DFT results

indium antimonide InSb [Pmmn], (010)-oriented surface, slab thickness = 17.5 Å by DFT (LDA) → density of states within about 0.2 eV of the Fermi level 0.471 states/eV per atom
Sn3PbGe4Si4 [P1] by DFT-PBEsol → formation energy 0.13 eV/atom